Calculated properties

Crystal & Space group & Case & Method & Remark & Result \\
\hline
SiO2 on the polar faces of 4H-SiC (model 2) & - & C atom (bonded to 1 H at 1.09 Å, 1 C at 1.68 Å and 2 Si at 1.86 Å; 0.5 Å from the defect's centre; 0.1 Å into the amorphous SiO2 from the interface at the Si face (0001) of 4H-SiC) at a C dangling bond (backed by three Si, a C adatom over a second-layer C) with added H (charge +2; 0.5 Å into the amorphous SiO2 from the interface at the Si face (0001) of 4H-SiC) in a stack & PBEsol ΔSCF on HSE06 geometries & atoms' shifts narrowly missed their lab check; one small model of the interface; the defect has rebonded away from its first site; a final state kept from drawing electrons into an empty level & core-level C 1s binding-energy shift (relative to the same atom without the defect) 2.19 eV; initial-state part of the C 1s shift (relative to the same atom without the defect) 2.03 eV; final-state (screening) part of the C 1s shift (relative to the same atom without the defect) 0.16 eV \\
β-Si3N4 & - & complex formed by a C-for-Si substitution and a C-for-Si substitution, spin magnetic moments of 1 and 0 μB in charge states -1 and -2, respectively, metastable in charge state -2 & r2SCAN & one charge is never the lowest (negative U); such energies were too low in their lab check & vertical emission energy if radiative (electron capture at charge -1) 0.37 eV; vertical photoionization energy (electron release from charge -2) 2.05 eV; vertical emission energy if radiative (hole capture at charge -2) 2.94 eV; vertical photoionization energy (hole release from charge -1) 4.62 eV \\
a Ga vacancy near the interface of pseudomorphic Al0.25Ga0.75N on GaN(0001) & - & 1.0 Å into the Al0.25Ga0.75N from interface 2, the N face, (000-1), of GaN against Al0.25Ga0.75N, at a site bonded to 4 N & HSE06 & one site in one model; the defect moves or rebonds away from this site; not converged with the cell's size; a broken-symmetry spin state; this method missed its lab check & effective correlation energy U (charge +2) -0.40 eV \\
ZnInGaO4 & R3m & H-for-O substitution, ordered model, O site with 1 Ga and 3 Zn neighbors, q = +1, defect density 1e20 cm⁻³, without phonon-carrier scattering & r2SCAN + T-matrix and Boltzmann transport & this method missed its lab check on dopants that give free carriers; the defect's scattering is probably a little low; the real, disordered material conducts heat much less well & lattice thermal conductivity at 300 K (along c) 15.2 W/(m K) \\
solid Au(C9H18N2)(hmds) (C9H18N2 has SMILES CC(C)N1[C-]=[N+](C(C)C)CC1) & - & molecular crystal, space group C2/c, 2 formula units per primitive cell & PBE0-D4//rev-vdW-DF2 & the same calculation in rev-vdW-DF2 missed its lab check on differences between like compounds; melting and decomposition are ignored; this method overstates metal-organics' vapor pressures, on average over tenfold & log10 of the vapor pressure in Pa (25 °C) -3.0; log10 of the vapor pressure in Pa (125 °C) 2.5; log10 of the vapor pressure in Pa (175 °C) 4.4; log10 of the vapor pressure in Pa (225 °C) 5.8; sublimation temperature at a vapor pressure of 1 Torr 388 K \\
Nb4N3 & I4/mmm & dissolved Na, rich limits set by the pure elements or spontaneous vacancies, ignoring other compounds & r2SCAN & this method missed its lab check & equilibrium activation energy of diffusion by Nb vacancies, from its most stable site (Nb-rich) 5.25 eV; equilibrium activation energy of diffusion by Nb vacancies, from its most stable site (N-rich) 3.62 eV \\
Re & P6_3/mmc & C bound to a monovacancy, C adjacent to 5 Re & PBEsol on rescaled r2SCAN geometries & not checked against measurements & binding energy of interstitial C to the vacancy (positive if they attract, without zero-point energy) 0.57 eV; binding energy of interstitial C to the vacancy (positive if they attract, with zero-point energy from r2SCAN) 0.58 eV \\
monoclinic HfO2 & P2_1/c & complex formed by a Lu-for-Hf substitution and a C-for-O substitution, charge +2, spin 1/2, on the O site with 3 Hf at a mean 2.08 Å, about C1 symmetry, nucleus: O with 1 C at 1.41 Å and 3 Hf at 2.22 to 2.53 Å, 1.41 Å from the atom with the most spin & HSE06 & - & net p spin on the atom (in its PAW sphere) 0.055 electrons \\
MoSi2 & I4/mmm & freestanding 2.27 nm (110) film, 10-layer slab & r2SCAN & - & relaxed interlayer spacing (layers 1 and 2 from the top) 2.219 Å; relaxed interlayer spacing (layers 2 and 3 from the top) 2.272 Å; relaxed interlayer spacing (layers 3 and 4 from the top) 2.263 Å \\
wurtzite AlN & - & complex formed by a H interstitial defect and a Zn-for-Al substitution, spin magnetic moments of 1 and 0 μB in charge states -1 and -2, respectively & r2SCAN & one charge is never the lowest (negative U); the pair isn't bound at some charges; such values missed their lab check & emission width at 0 K (electron capture at charge -1) 0.78 eV; emission width at 0 K (hole capture at charge -2) 0.59 eV \\
product complex for the gas-phase ligand-exchange reaction NiCl2 + Al(C2H5)3 → Ni(C2H5)Cl + Al(C2H5)2Cl & - & triplet spin state & PW6B95-D3(BJ)//ωB97X-D3(BJ) & not checked against measurements & enthalpy at 298 K relative to the separated reactants -176.8 kJ/mol \\
amorphous In-Ga-Zn oxide (In:Ga:Zn = 2:3:1) & - & O atom (bonded to 1 In, 2 Ga and 1 Zn; 3.92 Å from the defect) at interstitial H (charge -1; as a hydroxyl; nearest metals Zn at 2.2 Å, In at 2.4 Å, In at 2.6 Å, In at 2.8 Å and Ga at 3.3 Å) & r2SCAN & such values missed their lab check; a learned potential made the glass; metals trap two of the electrons, and in HSE06 such forms are almost never as stable as charge +1 & quadrupole coupling C_Q of ¹⁷O 2.47 MHz; field-gradient asymmetry η 0.75 \\
thermal ALD of RuAl on Al-terminated RuAl(100) from [RuCl2(CO)3]2, then AlH3(N(CH3)3) & - & doses: 10 Pa for 2 s then 100 Pa for 10 s, with 5 s purges & a mean-field microkinetic model on RPBE//rev-vdW-DF2 (worse than guessing on published processes) & this model missed its lab check; growth from the precursor alone may be false; the model has no sink for the precursor's carbon, so any that stays limits growth; some by-products' volatility is assumed; the cycles deposit an excess of the co-reactant's metal, with solid C favoured; the co-reactant alone keeps depositing its own metal & net Al growth per cycle (200 °C) 6.6 atoms/nm² \\
InGaZnO4 (R3m) with Ta on 4% of the In sites (4.9×10²⁰ cm⁻³) & - & crystal with Ga and Zn in separate layers, periodic array of neutral dopants, at the undoped r2SCAN lattice, no spin-orbit coupling & TASK on r2SCAN geometries & the same calculation in HSE06 missed its lab check & optical effective mass along c (undoped host with as many electrons in rigid bands) 0.444 m_e; optical effective mass perpendicular to c (undoped host with as many electrons in rigid bands) 0.415 m_e \\
HfSiO4 & I4_1/amd & Mn-for-Hf substitution, charge +2, spin 5/2, about Cs symmetry, nucleus: Si with 4 O at 1.60 to 1.66 Å, 2.64 Å from the atom with the most spin & HSE06 & the isotropic part lacks core polarization & principal ²⁹Si hyperfine value (smallest in size) -3.04 MHz; principal ²⁹Si hyperfine value (middle in size) -3.23 MHz; principal ²⁹Si hyperfine value (largest in size) -5.20 MHz \\
the aqueous cleavage of the Ge-Si bond of GeH3-SiH3 (a cluster model of SiGe) by OH⁻ with N(CH3)4⁺ & - & 3 further explicit waters, etchant at 1 mol/L, its parts already together, direct path with no adduct & ωB97M-V/C-PCM//B3LYP-D4 & this method missed its lab check; the change with temperature is unreliable; ωB97M-V's barriers for Ge and SiGe are far above those from measured etch rates & log10 of the Eyring rate per bond in s⁻¹ (80 °C, 1 mol/L of preassociated etchant) -3.4 \\
hexagonal La2O3 & - & Cu-for-La substitution, charge -1, spin 1/2, about Cs symmetry, nucleus: La with 7 O at 2.36 to 2.82 Å, 4.03 Å from the atom with the most spin, mean of 2 alike & HSE06 & hardly checked against measurements for such a metal; the isotropic part lacks core polarization & principal ¹³⁹La hyperfine value (smallest in size) 7.48 MHz; principal ¹³⁹La hyperfine value (middle in size) 7.56 MHz; principal ¹³⁹La hyperfine value (largest in size) 13.1 MHz \\
substitutional Cu on the Sc sublattice at the Al3Sc(111)/N-terminated wurtzite AlN(000-1) coincidence interface & - & 1 solute per 1.16 nm², 4:13 surface unit cell match, twist angle 13.9°, AlN strain 3.2% and 3.2% & RPBE & the same calculation in r2SCAN missed its lab check; an idealized interface, with no sites tried inside the AlN; the conductor would break within itself first; the fracture surfaces are metastable; includes a transfer of charge that parted faces wouldn't have & Rice-Wang change in the work of separation per solute atom (negative if embrittling) (solute on the AlN fracture surface) 0.26 eV \\
product complex for the gas-phase ligand-exchange reaction W(CH3)F5 + Al(CH3)3 → W(CH3)2F4 + Al(CH3)2F & - & spin-zero state & PBE0-D3(BJ)//ωB97X-D3(BJ) & not checked against measurements & enthalpy at 298 K relative to the separated reactants -186.6 kJ/mol \\
interstitial H near the HfO2/Ga-terminated GaAs(001) interface & - & 4.4 Å into the amorphous HfO2 from interface 2, the lower cation-terminated (001) face of GaAs against HfO2, bonded to 1 O at charge +1, bonded to 2 Hf at charge -1, Fermi level at the VBM of GaAs, against H2 molecules & r2SCAN & one site in one model; includes a wider rearrangement of the stack; not checked against measurements & formation energy (charge +1) -1.61 eV \\
L12 Al3Sc(111) / 6 atomic planes of rock-salt TiN(001) / L12 Al3Sc(111) junction & - & bottom/middle/top, coincidence cell of 3:10:3 surface cells, strained by ≤ 2.3%, parallel close-packed rows, top and bottom leads aligned & PBEsol & the same calculation in r2SCAN missed its lab check; an idealized interface & work of adhesion (between the lower Al3Sc and the TiN) 1.38 J/m² \\
bare Cu2O(111) & - & surface O atom (bonded to Cu, and to C and Al of the adsorbate; 1.2 Å above the adsorbate-free surface's top heavy atom) beside reacted AlMe3 (split into CH3Al (on O), CH3 (on O) and CH3CuO (with CuO from the slab, with no bond to the surface)), coverage 0.81 per nm² & HSE06 ΔSCF on r2SCAN+rVV10 geometries & its lab check passed, but had no case like this; another termination may be more stable; the surface is metastable, as it has a lower form; includes a rearrangement of the slab; other products may be lower & core-level O 1s binding energy (from the vacuum level of the adsorbate-free surface, calibrated to one measured line) 536.43 eV; core-level O 1s binding-energy shift (relative to the substrate's own line) 0.76 eV \\
SiHCl2 adsorbed on the Si-terminated CoSi2(111) surface pre-covered by 5.4 Co nm⁻² & - & 1.12 nm² surface supercell & RPBE//rev-vdW-DF2 & the same calculation in rev-vdW-DF2 missed its lab check on clean surfaces & formation energy (against HCl(g), SiH4(g) and H2(g)) -2.73 eV; change in adsorption energy from the clean surface (positive if weaker) -1.00 eV \\
TiN(100) surface without adsorbates & - & reaction SiCl4 → SiCl3* + Cl* (dissociative adsorption), surface cell area 1.16 nm² & r2SCAN+rVV10 & - & Si-Cl distance at the transition state (a bond that the reaction breaks) 3.18 Å; lower bound on the transition state's imaginary frequency 76 cm-1 \\